Computed values

Te replacing P in PSe₂Sr₄ (Cmcm, orthorhombic) (site fraction 1/6) was studied in TM (remark: doubtful: it includes the strain energy of another functional's geometry), where its ΔE_sub equals -0.58 eV. The (010) facet of ordered Sc₀.₅Ga₀.₅N (C2/m, monoclinic) (4.6 Å thin film) was studied in HSE (remark: doubtful: the cell's symmetry or starting geometry may have kept it from a lower structure), where its electron affinity χ equals 3.66 eV. LaPt4Ni (P6/mmm) was studied in PET-OMat-S (machine-learned potential), where its K0 equals 168 GPa. Within r²SCAN, CaInCl3 (Cmcm) is found to have a theoretical widest gap in the density of states around EF of 3.690 eV and a theoretical energy separation between the highest filled and lowest empty states of 3.690 eV.